[r2SCAN+rVV10] cation-codoped polar orthorhombic ZrO2 containing Y (6.25% of cation sites) and Nb (6.25% of cation sites), fully relaxed, single Zr28Y2Nb2O64 SQS: mean static dielectric constant at fixed strain = 26.0, static dielectric constant along the long a axis at fixed strain = 22.1, static relative permittivity εr along the b axis at constant strain = 28.1, εcc(0) at fixed strain, c being the polar axis = 28.0
[HSE06 (partly with r2SCAN force constants) + T-matrix and Boltzmann transport] 4H-SiC, Zr incorporated on the Si sublattice, 4H structure, quasi-cubic Si site, q = 0, isotropic average (remark: the same calculation in r2SCAN missed its lab check; rough, as it's largely extrapolated to long waves; from a small supercell, whose images affect the defect strongly): lattice thermal conductivity at 300 K for a defect concentration of 1 × 10²¹ cm⁻³ = 61.9 W m⁻¹ K⁻¹
[LAK on r2SCAN geometries] amorphous In-Ga-Zn-O (In:Ga:Zn = 5:1:6), Zn atom (bonded to 5 O; 2.96 Å from the defect) at interstitial H (charge -1; as H on metal; nearest metals In at 1.9 Å, In at 1.9 Å, In at 2.8 Å, Zn at 3.0 Å and Zn at 3.2 Å) (remark: such values missed their lab check; a learned potential made the glass; usually not the lowest form at this charge; the sign means little, as η is near 1): ⁶⁷Zn C_Q = -10.9 MHz
[r2SCAN with semicore states] amorphous In-Ga-Zn-O (In:Ga:Zn = 3:1:2), In atom (bonded to 5 O at 2.03 to 2.25 Å), melt-quench model no. 6, without defects (remark: such values missed their lab check, which had only other elements; a learned potential made the glass): nuclear quadrupole interaction constant C_Q(¹¹⁵In) = 128 MHz
[harmonic transition-state theory on optB88-vdW//rev-vdW-DF2] CH* ⟶ C* + H* on Al3Ta(110) with Al termination (remark: the same calculation in rev-vdW-DF2 missed its lab check on barriers): log10(kf/s⁻¹) at 200 °C = -5.0, log10(kf/s⁻¹) at 300 °C = -1.8, log10(kf/s⁻¹) at 400 °C = 0.5, log₁₀(k_−1/s⁻¹), reverse step, per site with θ = 1 for each reacting adsorbate, T = 300 °C = 7.8
[ωB97M-V/SMD//B3LYP-D4 with no outer waters and a literature proton hydration energy] aqueous-phase deprotonation step [PbF2(H2O)] → [PbF2(OH)]⁻ + H⁺ (remark: this method missed its lab check; the method's mean absolute error on like measurements is 4.1 log units): dissociation constant (pKa, 25 °C) = 10.1, standard free energy of reaction (ΔG°_r, 25 °C) = 57.5 kJ/mol
[transition-state theory on rev-vdW-DF2//r2SCAN+rVV10] bare ruthenium(0001), reaction Hf(NMe2)4 → Hf(NMe2)3* + NMe2* (Hf(NMe2)4 = tetrakis(dimethylamido)hafnium) at a full inhibitor layer of iodoethane (bound by EtI → C2H4* + I* + ½ H2; 2.5 per nm²), less one molecule per cell,, 10 Pa gas pressure, 1.57 nm² cell (remark: not checked against measurements; the inhibitors move aside, over an unknown barrier; the product can fall back, so it assumes a further step that takes 1 s; with estimated vibrations): log10 of the site-normalised net rate (s⁻¹) at 150 °C, parallel reactions not considered = -9.3, log10 of the site-normalised net rate (s⁻¹) at 250 °C, parallel reactions not considered = -11.4, log10 of the site-normalised net rate (s⁻¹) at 350 °C, parallel reactions not considered = -12.7
[scalar-relativistic ωB97M-V] pair of neutral K and Fe atoms in vacuum, lowest state found, referenced to the free atoms (remark: not checked against measurements): pair potential V(r) at r = 0.2 Å = 9370.0 eV, pair potential V(r) at r = 0.25 Å = 5848.7 eV, pair potential V(r) at r = 0.3 Å = 3798.1 eV, pair potential V(r) at r = 0.35 Å = 2543.8 eV, pair potential V(r) at r = 0.4 Å = 1768.7 eV, pair potential V(r) at r = 0.45 Å = 1277.3 eV
[r2SCAN on r2SCAN+rVV10 geometries] clean (110) surface of tungsten, B atom (bonded to 4 H and B, and to 2 W of the surface) of intact adsorbed B2H6, adsorbate coverage of 0.88 per nm² (remark: partly dissociated, with a bond stretched by over 18%; at best metastable, as a reacted form is lower): B Bader charge (ground state) = 0.86 e, Bader charge on B in the core-hole state, including the charge of the hole = -0.44 e, increase in the adsorbate's Bader electron population with the core hole (an overestimate of the charge transfer) = 1.00
[ωB97M-V//PBE0-D3(BJ)] the gas-phase reaction TiCp2Me2 + HF → TiCp2MeF + CH4 (remark: not checked against measurements): ΔH(298 K) of reaction = -192.7 kJ/mol, Gibbs free energy of reaction at 298 K and 1 bar = -194 kJ/mol, Gibbs free energy of reaction at 500 K and 1 bar = -194 kJ/mol, Gibbs free energy of reaction at 700 K and 1 bar = -193 kJ/mol
[r2SCAN on HSE06 geometries] wurtzite AlN (space group P6_3mc), defect pair of a vacant Al site and interstitial H, charge -1, spin 1/2, about Cs symmetry, nucleus: N with 3 Al at 1.80 to 1.82 Å, 3.36 Å from the atom with the most spin, mean of 2 alike: site spin magnetisation (Voronoi-cell integration) = 0.075 electrons
[BEEF-vdW on rev-vdW-DF2 geometries] bare Co(0001), ordered monolayer of the carboxylic acid C12H24O2 (R-COOH → RCOO* + ½ H2, R = undecyl), 5.44 molecules per nm², 2 per cell (remark: not checked against measurements): SAM formation energy per molecule vs the unfunctionalized surface and gas-phase precursor (negative if exothermic) = -1.31 eV, Φ_bare = 5.14 eV
[transition-state theory on rev-vdW-DF2//r2SCAN+rVV10 (no better than guessing on published processes)] clean Ru(0001) compared with amorphous SiO2 with an OH density of 4.1 nm⁻², initial uptake of (2,4-dimethylpentadienyl)(ethylcyclopentadienyl)ruthenium after the inhibitor bis(dimethylamino)dimethylsilane (100 Pa; a full layer wherever it stays), at 10 Pa precursor (remark: this method missed its lab check on sticking probabilities; first steps on ideal surfaces, not a film's selectivity; one patch of a glass that a learned potential made; the slab has a lower form; this approach missed its lab check on selectivity; uptake on Ru(0001) may be too high; uptake on SiO2 is rough): lg of the substrate-to-substrate uptake rate ratio, Ru(0001) divided by SiO2, T = 150 °C = 10.9, lg of the substrate-to-substrate uptake rate ratio, Ru(0001) divided by SiO2, T = 250 °C = 7.6
[RPBE on rescaled rev-vdW-DF2 geometries] Sb-substituted θ-CuAl2(001) (Al-terminated, one Al → Sb, site depth 2.3 Å) (remark: the same calculation in rev-vdW-DF2 missed its lab check on pure metals): Sb-on-Al defect formation energy E_f (chemical potentials: gas-phase SbH3 − 3/2 H2 for Sb, elemental solid for Al) = -0.01 eV, ΔE_seg (this site minus the equivalent site at 4.7 Å depth) = 0.06 eV
[LAK on r2SCAN geometries] amorphous In-Ga-Zn oxide (In:Ga:Zn = 4:2:3), Ga atom (neighbours O at 1.81, 1.86 and 1.92 Å; nearest metal In at 2.92 Å; 1.68 Å from the defect) with the most spin in its sphere at an O vacancy (charge +1; the missing O was bonded to 1 In, 1 Ga and 1 Zn; nearest metals Ga at 1.7 Å, Zn at 1.9 Å, In at 2.1 Å, In at 3.2 Å and Ga at 3.3 Å) (remark: not checked against measurements; a learned potential made the glass; the isotropic part lacks core polarization; this form is never the stable one in HSE06): Ga-69 isotropic HFCC = 2317 MHz, principal ⁶⁹Ga hyperfine coupling constant of smallest magnitude = 2241 MHz, gallium-69 principal hyperfine parameter A of intermediate magnitude = 2242 MHz, largest-magnitude ⁶⁹Ga A-tensor principal component = 2470 MHz
[harmonic transition-state theory on rev-vdW-DF2] surface reaction CH2NH2(a) → CH2(a) + NH2(a) on Si-terminated MnP-structured RhSi(011) (axes b < a < c) (remark: this method missed its lab check on barriers): log10(kf/s⁻¹) at 200 °C = 5.0, log10(kf/s⁻¹) at 300 °C = 6.5, log10(kf/s⁻¹) at 400 °C = 7.5, log₁₀(k_−1/s⁻¹), reverse step, per site with θ = 1 for each reacting adsorbate, T = 300 °C = 1.1
[B3LYP-D4/C-PCM with 12 explicit outer waters] [Fe(NH2OH)(OH)(H2O)4]+ in water, octahedral, quintet, ligand bound by 1 amine N, protonated at O on N; ligand, in any protonation state: hydroxylamine: ⟨r(Fe–N_amine)⟩ = 2.258 Å, ⟨r(Fe–OOH)⟩ = 2.024 Å, mean Fe–O(water) bond distance = 2.217 Å, total number of HBs donated to the outer solvating waters = 9, number of HOH···solute hydrogen bonds from the outer waters = 7
[r2SCAN+rVV10] Ta_4 on the (101) surface of α-cristobalite SiO2 bearing 4.9 F atoms per nm², most stable configuration found, no reaction with the surface (remark: this method missed its lab check; rests on an intact structure that is metastable against reacting with the surface): energy gain per atom on clustering of isolated adatoms (positive if clustering is favorable) = 4.29 eV, adatom detachment energy (one atom, final state an isolated adatom) = 5.98 eV, energy per atom relative to the bulk metal = 3.79 eV, cluster binding energy per atom with respect to atoms in vacuum (> 0 if bound) = 4.51 eV, E_2 + E_2 − EN (adsorbed clusters, N the total number of atoms) = 6.07 eV
[PBEsol + Kubo-Greenwood] FeSi2 (space group P4/mmm), randomly located iron vacancy defects (V_Fe), Fe-site fraction 19%, overall site fraction 6.2/100, no phonons, direction-averaged (remark: not checked against measurements; may be somewhat high, as the method gives the perfect crystal a resistivity too; the host has few or slow carriers, so it may be off severalfold): residual resistivity ρ0 = 203 μΩ-cm, residual resistivity per unit defect concentration = 32 μΩ cm per % of sites
[r2SCAN+rVV10] MeSH adsorbed on bare CoSi2(111), ending in a Si-Co-Si trilayer, molecularly adsorbed at 0.91 per nm²: Bader charge on the adsorbate (net, positive for electron loss) = 0.09 e, Δφ upon adsorption = -0.87 eV
[HSE06 ΔSCF on r2SCAN+rVV10 geometries] hydroxylated α-Al2O3 (0001) facet with bridge-bonded OH at a surface concentration of 15.3/nm², surface O atom (bonded to H and 2 Al, and to Al of the adsorbate; donating 2 H bonds to O; level with the adsorbate-free surface's top heavy atom) beside intact adsorbed AlCl, adsorbate coverage of 0.73 per nm² (remark: its lab check passed, but had no case like this; partly dissociated, with a bond stretched by over 18%): O 1s core ionization energy (relative to the vacuum level of the surface with no adsorbate, calibrated using one experimental peak) = 535.90 eV, O 1s binding energy shift relative to the substrate peak = 1.75 eV
[r2SCAN on r2SCAN+rVV10 geometries] Mo(110)-(2×1) with 0.5 ML of O in threefold hollow sites, C atom (bonded to 3 C) of intact adsorbed benzaldehyde, adsorbate coverage of 0.89 per nm²: C Bader charge (ground state) = -0.07 e, Bader charge on C in the core-hole state, including the charge of the hole = -1.24 e, increase in the adsorbate's Bader electron population with the core hole (an overestimate of the charge transfer) = 0.59
[r²SCAN] amorphous gallium-zinc oxide (1:2 Ga:Zn), O atom (bonded to 2 Ga and 2 Zn; 3.55 Å from the defect) at an O vacancy holding one H (charge +1; as H on metal; the missing O was bonded to 1 Ga and 3 Zn; nearest metals Ga at 1.8 Å, Zn at 1.9 Å, Zn at 2.4 Å, Zn at 3.0 Å and Zn at 3.2 Å) (remark: not checked against measurements; a learned potential made the glass; without the cell's charged background, about 0.2 eV higher per unit of positive charge; with the core hole its sign may differ): initial-state O 1s core-level shift (CLS) from the mean O binding energy in the defect-free film = -0.05 eV, O 1s BE shift (initial state only, same atom, defective minus pristine) = -0.07 eV
[PBEsol ΔSCF on r2SCAN+rVV10 geometries] Si(100)-(2×1) with the dangling bond of every dimer atom saturated by one Cl, Br atom (in Br3Hf; bonded to Hf; one of 3 alike) of reacted HfBr4 (split into Br3ClHf (with Cl from the slab, with no bond to the surface) and Br (on Si)), adsorbate coverage of 0.85 per nm² (remark: not checked against measurements; other products may be lower): Br 3d5/2 binding energy minus that of Br bonded to Hf in gaseous HfBr4 = -0.91 eV
[B2GP-PLYP-D3(BJ)//ωB97X-D3(BJ)] gas-phase dissociative ionization e⁻ + ZnCl2(NCMe) → ZnCl(NCMe) + Cl⁺ + 2 e⁻, NCMe: acetonitrile (remark: not checked against measurements): 0 K thermochemical limit for the reaction = 17.45 eV
[ωB97M-V/SMD//B3LYP-D4] H3O⁺-assisted cleavage of the Si–Ge bond by HF in water for the SiH2(GeH3)-GeH3 cluster model of SiGe, microsolvated by 3 additional H2O, c(preassociated etchant) = 1 mol/L, direct path without an adduct (remark: this method missed its lab check; ωB97M-V's barriers for Ge and SiGe are far above those from measured etch rates): largest free energy barrier at 25 °C measured from the reactants or any preceding minimum = 125.0 kJ/mol, base-10 logarithm of the per-bond Eyring rate in s⁻¹ at 25 °C and a pre-associated etchant concentration of 1 mol L⁻¹ = -9.1
[optB88-vdW//rev-vdW-DF2] the reaction CpH* → (Cp)* + H* on Al/Ir-terminated IrAl(110) (remark: the same calculation in rev-vdW-DF2 missed its lab check): energy barrier for the surface reaction from the adsorbed initial state = 1.08 eV, ETS − E(gas-phase reactant) = -0.78 eV
[r²SCAN] InGaZnO4 (amorphous), O atom (bonded to 1 In, 1 Ga and 1 Zn; 2.56 Å from the defect) at interstitial H (charge +1; as a hydroxyl; nearest metals Ga at 2.4 Å, Zn at 2.4 Å, Zn at 2.5 Å, Zn at 2.8 Å and Ga at 2.9 Å) (remark: such values missed their lab check; a learned potential made the glass): NQCC C_Q for ¹⁷O = -2.93 MHz, asymmetry ηQ of the quadrupole coupling tensor = 0.39
[PBE0-D3(BJ)/SMD//B3LYP-D4] the aqueous reaction HF + SiF2(GeH3)2 → SiF3(GeH3) + GeH4, undissociated molecules at 1 mol/L in pure water, no explicit solvent (remark: checked against only a few measurements; the continuum hydrates HF too weakly): ΔG_rxn at 25 °C = -122.6 kJ/mol
[LAK on r2SCAN geometries] amorphous In-Ga-Zn-O (In:Ga:Zn = 5:1:3), Ga atom (bonded to 4 O at 1.82 to 1.89 Å), melt-quench model no. 4, without defects (remark: such values missed their lab check; a learned potential made the glass): C_Q (e²qQ/h) of ⁷¹Ga = -16.2 MHz
[PW6B95-D3(BJ)//ωB97X-D3(BJ)] gas-phase ligand-exchange reaction HfI4 + SiH3N(CH3)2 → Hf(N(CH3)2)I3 + SiH3I (remark: not checked against measurements): molar reaction enthalpy ΔrH at T = 298 K = 15.7 kJ/mol
[ωB97M-V//ωB97X-D3(BJ)] gas-phase dissociation ZnMe(hmds) → ZnMe + hmds, hmds: bis(trimethylsilyl)amido (remark: not checked against measurements): bond dissociation energy at 0 K = 4.07 eV